r2SCAN+U predicts that AlMo7Si15PO48 in P1 has a cell volume per atom of 12 Å^3/atom.
r2SCAN+rVV10 gives BaMgIr in P4/nmm a net magnetization of 0.0 μB/atom.